DFT results

r²SCAN run on zinc-blende GaAs, carbon substitutional on arsenic next to the lithium interstitial (C_As–Liᵢ), in the q = 0 charge state (remark: such values missed their lab check; one k-point can split like atoms by about 0.3 eV) finished: initial-state As 3d BE shift vs. the perfect crystal (avg. of 3 atoms, 3.1 Å from defect center) = 0.05 eV, initial-state As 3d BE shift vs. the perfect crystal (avg. of 4 atoms, 4.1 Å from defect center) = -0.03 eV